Compound	Space group	Method	Specific heat at constant volume at 298 K [J g⁻¹ K⁻¹]
Na2Ba2UO2S4	P-1	DFT-r2SCAN	0.346